Computed values

HSE gives V₄CrTe₄ (I4/m, no. 87) a calculated VBM–CBM gap of 0.66 eV.
Experimentally, Cu2O (Pn-3m) has a band gap of 2.17 eV (300 K, direct). HISS predicts that dicopper oxide (Cu₂O) (P4₃2₁2, no. 96) has a calculated VBM–CBM gap of 1.65 eV.
HSE predicts that BaLaS₂F (100) (P4/nmm, no. 129) (8.3 Å slab) has a calculated VBM–CBM gap of 2.47 eV.
HSE gives TiNb₁₀ (001) (C2/m, no. 12) (6.2 Å slab) a calculated VBM–CBM gap of 0.00 eV.